compound; space group; case; method; theoretical energy gap [eV]
(010) In₃PSb₂ surface; Imm2, No. 44; 6.7 Å film; LDA; 0.24
Ge₂SiC; Pmn2₁, No. 31; -; r2SCAN; 0.00
W₂MoS₃Se₃; Cm, No. 8; isolated sheet, 2 layers; optB88-vdW; 1.26
(110) Sc₂AlN₃ surface; I4/mmm, No. 139; 11.0 Å film; LDA; 0.60